crystal, symmetry, theory, result
C4H6FeO6, P212121, r2SCAN+U+rVV10, mean Bader charge on iron atoms 1.55 e; mean Bader charge on hydrogen atoms 0.36 e; mean Bader charge on carbon atoms 0.98 e; mean Bader charge on oxygen atoms -1.27 e
monoclinic Pd3Ta4Te16, C2/m, r2SCAN+rVV10, mean Bader charge on palladium atoms -0.24 e; mean Bader charge on tantalum atoms 1.40 e; mean Bader charge on tellurium atoms -0.30 e
Np3HfZr2N6, C2/m, r2SCAN meta-GGA, mean Bader charge on neptunium atoms 1.60 e; mean Bader charge on hafnium atoms 2.18 e; mean Bader charge on zirconium atoms 2.04 e; mean Bader charge on nitrogen atoms -1.84 e
tetragonal In2Mg4Y, P4_2/mnm, r2SCAN meta-GGA, mean Y Bader volume 20.5 Å^3; mean Mg Bader volume 10.7 Å^3; mean In Bader volume 52.5 Å^3
tetragonal N5NpRa4, I4, r2SCAN meta-GGA, E_form -0.75 eV per atom
rhombohedral Ba3CdIrO6, R-3c, r2SCAN meta-GGA, valence band edge splitting ΔEv between spin channels 0.18 eV; opposite-spin conduction band edge above the CBM 1.82 eV
triclinic AlAuPd, P-1, r2SCAN meta-GGA, density of states at the Fermi level with spin-orbit coupling 0.27 per eV per atom
tetragonal AcCdCr2O8, I-4m2, HSE06 hybrid DFT, largest magnitude of the magnetisation integrated over one Cr-centred atomic sphere 0.78 μB
rhombohedral Cr8Cu3Se16Zn, R3m, r2SCAN meta-GGA, magnetization 0.45 T; P(EF) 64 %
trigonal HgK6O2, P-31m, r2SCAN+rVV10, reflectance at 450 nm 12 %; reflectance at 550 nm 17 %; reflectance at 633 nm 22 %; reflectance at 650 nm 21 %
orthorhombic BaO7SrTa2, Immm, r2SCAN meta-GGA, mean Bader charge on barium atoms 1.65 e; mean Bader charge on strontium atoms 1.63 e; mean Bader charge on tantalum atoms 3.01 e; mean Bader charge on oxygen atoms -1.33 e
hexagonal Ge3Mg6Sr2, P-62m, r2SCAN meta-GGA, atomic volume 24.8 Å³/atom